DFT results

[HSE06 hybrid DFT] BaCaZn in I4mm, (100) surface, 13.5 Å film (remark: doubtful: it includes the strain energy of another functional's geometry): surface energy γ = 0.55 J m-2
[r2SCAN+SOC] Mg2Cu3Ga in No. 194: N(E) within ~0.4 eV of EF = 0.264 states/eV per atom